- LaYAuZn in No. 99: vdW-DF-cx density of electronic states g(E) within roughly 0.4 eV on either side of the Fermi level 0.892 states/eV per atom
- Ga2Al2N3As in Cm, neutral Ga vacancy (site 4 of 4), 32-atom cell: r²SCAN density of electronic states g(E) within roughly 0.4 eV on either side of the Fermi level 0.074 states/eV per atom
- Nb2MoVS8 in Imm2, Bi substituting for S (site 1 of 4), 1 in 16: r²SCAN+D3(BJ) density of electronic states g(E) within roughly 0.4 eV on either side of the Fermi level 0.598 states/eV per atom
- TaMo$_3$ in No. 123, neutral V$_{Mo}$ center (site 3 of 4), 32-atom cell: r²SCAN density of electronic states g(E) within roughly 0.4 eV on either side of the Fermi level 0.647 states/eV per atom
- Fe$_3$PdNi$_6$ in No. 11: HSE06 density of electronic states g(E) within roughly 0.4 eV on either side of the Fermi level 0.281 states/eV per atom, spin polarisation of the electronic states near the Fermi level -23.78 %, largest single-site spin moment (m$_{max}$) 3.376 μB
- VHf$_4$TaC$_6$ in No. 1, neutral Vac$_{Hf}$ center (site 4 of 4), 36-atom cell: HSE06 density of electronic states g(E) within roughly 0.4 eV on either side of the Fermi level 0.173 states/eV per atom
- rutile IrO$_2$: OFR2 density of electronic states g(E) within roughly 0.4 eV on either side of the Fermi level 0.478 states/eV per atom
- Ta$_3$Nb$_8$ in No. 12: r²SCAN+SOC density of electronic states g(E) within roughly 0.4 eV on either side of the Fermi level 1.356 states/eV per atom